DFT results

r²SCAN+U run on monoclinic Fe₂O(PO₄) in C2/c finished: largest altermagnetic splitting between spin-up and spin-down bands = 0.55 eV, average altermagnetic spin splitting = 0.192 eV, energy of the lowest non-altermagnetic order relative to the lowest altermagnetic order = 27.6 meV per magnetic atom
DFT-r2SCAN run on monoclinic CrVSiO₅ in C2/c finished: largest altermagnetic splitting between spin-up and spin-down bands = 0.31 eV, average altermagnetic spin splitting = 0.073 eV, energy of the lowest non-altermagnetic order relative to the lowest altermagnetic order = 0.8 meV per magnetic atom